Calculated properties

| formula | system | functional | remark | shortest bond length Al-O [Å] | longest bond length Al-O [Å] | bond length Al-Cl (to the adsorbate) [Å] |
|---|---|---|---|---|---|---|
| clean amorphous Al2O3 | surface Al atom (bonded to 4 O, and to Cl of the adsorbate; 1.0 Å below the adsorbate-free surface's top heavy atom) beside reacted BCl3 (split into BCl2 (on Al and O) and Cl (on Al)), coverage 0.90 per nm² | r2SCAN+rVV10 | one small patch, and a learned potential made the glass; other products may be lower | 1.81 | 1.93 | 2.19 |